Simulation summary

With MACE-MPA-0 (machine-learned potential), we obtain for PbHfSr2O6 [Fm-3m] a shear modulus (VRH average) of 74.54 GPa, a Young's modulus (Voigt–Reuss–Hill average) of 190.6 GPa, an elastic constant C11 of 271.3 GPa, an elastic constant C12 of 79.68 GPa, an elastic constant C44 of 62.97 GPa and a Voigt-Reuss-Hill Poisson ratio ν_VRH of 0.279.

With DFT-PBE, we obtain for Ta3TiC4 [P3m1] a density of states within about 0.2 eV of the Fermi energy of 0.496 states/eV per atom.

Calculations on ordered Sn0.5Ge0.5Se [Pmc2_1] (+2% uniaxial strain along [100], other dimensions held) with rev-vdW-DF2 yield a m_e* of 0.34 mₑ.

Calculations on ordered Mg0.5Zn0.5Se [P3m1] (+2.25% uniaxial strain along [11-20]) with DFT-PBE yield a hole effective mass (harmonic mean over directions) of 0.348 mₑ, an energy relative to the unstrained structure of 2.045 meV atom⁻¹ and a σ (uniaxial, tension positive) of 1.173 GPa.

With DFT-PBE, we obtain for monoclinic WO3 [P2_1/c] (-1% uniaxial strain along [100]) (remark: doubtful: the cells may differ in a second way, such as a distortion that only some of them made, so their differences needn't come from the stated change) a m_e* of 0.42 mₑ. Experiment gives unstrained WO3 (P21/c) an electron mass of 0.9 m_e (298 K, approximate value).

With PBE+D3, we obtain for SnLi2F6 [P-31m] (remark: doubtful: it includes the strain energy of another functional's geometry) a formation energy from the elements of -2.81 eV/atom.

With DFT-PBE, we obtain for CuAlSSe [R3m] (-1.5% biaxial strain in the (11-20) plane) an atomic volume of 20.5 Å^3/atom.

With DFT-HSE06, we obtain for ilmenite-type NiMnO3 (remark: not the ground state) a maximum spin magnetic moment on a single atom of 3.129 Bohr magnetons. Experimentally, it has an ordered moment of 2.2 μB (for Mn, neutron diffraction).

With DFT-PBE, we obtain for hexagonal TaB2 an a-axis lattice constant of 3.098 Å, a c-axis length of 3.328 Å, a density ρ of 12.16 g/cm³, a mean nearest-neighbour (NN) spacing of 2.007 Å, a shortest Ta–neighbor distance in the first coordination shell of 2.443 Å and a d_max from Ta to its first coordination shell of 2.443 Å. In experiments on TaB2 (P6/mmm), a = 3.078, c = 3.265 Å (AlB2 type) and the density is 12.6 g/cm³ (AlB2 type, X-ray).

With DFT-PBEsol, we obtain for Ga2AlN3 [P3m1] (+3% biaxial strain in the (0001) plane) an out-of-plane strain normal to (0001) of -1.200 %.

With PET-OMAD-S (machine-learned potential), we obtain for cubic AlLaO3 (+3% uniaxial strain along [111], other dimensions held) an energy relative to the unstrained structure of 10.56 meV atom⁻¹ and a σ (uniaxial, tension positive) of 9.935 GPa.

Calculations on Ni2Co3Si10 [Immm] (-1.2% uniaxial strain along [100]) with PET-OMat-S (machine-learned potential) yield an atomic volume of 12.9 Å^3/atom.

Calculations on ordered WS1.5Se0.5 [P-6m2] (P-6m2 order with 20% unlike pairs) with MACE-MPA-0+D3(BJ) (machine-learned potential) yield an energy relative to the P3m1 ordering of 1.310 meV atom⁻¹.

With DFT-PBEsol, we obtain for ordered In0.25Al0.75N [P3m1] (at 15 GPa) an ε(0) of 9.0.

Calculations on ZnPbSeTe [P3m1] with r2SCAN+rVV10 yield a m_e* of 0.32 mₑ.

With DFT-PBE, we obtain for ordered Sr0.5Ca0.5FeO3 [P4/mmm] a maximum spin magnetic moment on a single atom of 2.870 Bohr magnetons.